Simulation summary

Ti$_{6}$Ga$_{2}$O(100) surface [Fm$\bar{3}$m], Ti$_{4}$O termination above Ti$_{2}$Ga$_{2}$, from the bulk band edges
functional: HSE06
electron affinity: 3.91 eV

BaGa$_{2}$Si$_{2}$O$_{8}$(11$\bar{1}$) surface [C2/c], O termination above GaSi, 2 O and 4 O, from the bulk band edges
functional: HSE06
electron affinity: 1.94 eV

vacancy-ordered double perovskite Rb2PdCl6 [Fm-3m], (110) surface, ending in 2 Cl over Rb2PdCl2, from the bulk band edges
functional: r2SCAN+rVV10
electron affinity: 6.20 eV

P$_{2}$Se$_{2}$O$_{9}$(010) surface [Cc], O (out of SeO$_{2}$) termination above SeO (out of SeO$_{2}$) and PO, from the bulk band edges
functional: r2SCAN
electron affinity: 5.34 eV

YSc$_{3}$O$_{6}$(10$\bar{1}$) surface [P2$_{1}$/m], ScO termination above O, from the bulk band edges
functional: r2SCAN
electron affinity: 3.76 eV

ordered Sn$_{0.25}$Ge$_{0.5}$Si$_{0.25}$(101) surface [I$\bar{4}$2d], half a layer of Ge termination above Sn, from the bulk band edges
functional: r2SCAN
electron affinity: 3.76 eV

Ba2GdNbO6 [I4/m], (110) surface, ending in O over GdNbO2, from the bulk band edges
functional: r2SCAN
electron affinity: 2.09 eV

cobalt metaphosphate(001) surface [C2/c], 2 O termination above O and P, from the bulk band edges
functional: HSE06
electron affinity: 4.48 eV

Sr$_{3}$Se$_{2}$S(103) surface [Immm], Sr$_{3}$Se$_{2}$S termination above Sr$_{3}$Se$_{2}$S, from the bulk band edges
functional: HSE06
electron affinity: 1.93 eV

AgSn2TeS3 [R-3m], (0001) surface, ending in half a plane of Sn over Te, from the bulk band edges
functional: r2SCAN+rVV10
electron affinity: 4.76 eV

Ge3(PO4)F3 [P1], (1-11) surface, ending in O (out of OF) over GeOF, from the bulk band edges
functional: HSE06
electron affinity: 2.54 eV

AgBiF$_{4}$(101) surface [P4/mmm], F termination above F and AgBi, from the bulk band edges
functional: r2SCAN
electron affinity: 4.12 eV